Simulation summary

Within hybrid DFT (HSE06), Au$_{3}$Ba$_{10}$I$_{17}$ in P2$_{1}$/m, #11 is found to have a calculated direct gap E$_{g}$^dir of 2.10 eV.

GaSe$_{2}$Y in R-3m, #166 was studied in r2SCAN+rVV10, where its calculated direct gap E$_{g}$^dir equals 1.63 eV.

Within hybrid DFT (HSE06), tin(II) phosphite in R3, #146 is found to have a calculated direct gap E$_{g}$^dir of 5.34 eV and a calculated fundamental gap including spin–orbit effects of 5.02 eV.

Within hybrid DFT (HSE06), GaIn$_{2}$O$_{5}$Tl in P6$_{3}$/mmc, #194 is found to have a calculated direct gap E$_{g}$^dir of 2.58 eV.

TlSi3P2 in C2/m was studied in r2SCAN+rVV10, where its calculated direct gap E$_{g}$^dir equals 0.74 eV.

Within hybrid DFT (HSE06), O$_{3}$SiYb in C2/c, #15 is found to have a calculated direct gap E$_{g}$^dir of 1.63 eV.

LiAgTe in F-43m was studied in HSEsol, where its calculated direct gap E$_{g}$^dir equals 1.56 eV, its calculated fundamental gap including spin–orbit effects equals 1.32 eV, its density equals 5.80 g/cm³ and its decomposition energy (negative if stable) equals -12 meV per atom.

Within HSE06+D3, AsCs$_{4}$S$_{3}$Ta in P1, #1 is found to have a calculated direct gap E$_{g}$^dir of 2.78 eV and a density of 4.68 g/cm³.

AlSiTe3 in R-3 was studied in HSE06+D3, where its calculated direct gap E$_{g}$^dir equals 1.80 eV, its calculated fundamental gap including spin–orbit effects equals 1.51 eV, its density equals 5.44 g/cm³ and its decomposition energy (negative if stable) equals -67 meV per atom.

As$_{4}$F$_{30}$SiY$_{2}$ in C2/m, #12 was studied in DFT (r2SCAN), where its calculated direct gap E$_{g}$^dir equals 6.17 eV.

Within hybrid DFT (HSE06), Cs$_{2}$F$_{3}$H$_{3}$NaY in R-3m, #166 is found to have a calculated direct gap E$_{g}$^dir of 4.18 eV and a calculated fundamental gap including spin–orbit effects of 4.18 eV.

Within hybrid DFT (HSE06), brownmillerite dicalcium aluminate is found to have a calculated direct gap E$_{g}$^dir of 5.31 eV.